Zr6NiBi2 (space group P-62m)
functional: r2SCAN
density: 8.53 g cm⁻³
signed distance to the hull of all other phases (positive above): -55 meV per atom
atomisation energy per atom: 5.26 eV atom⁻¹
DOS at E_F: 0.72 per eV per atom

Ti5Si2C3 (space group R-3m, #166)
functional: r2SCAN
density: 4.46 g cm⁻³
signed distance to the hull of all other phases (positive above): 13 meV per atom
atomisation energy per atom: 6.46 eV atom⁻¹
DOS at E_F: 0.28 per eV per atom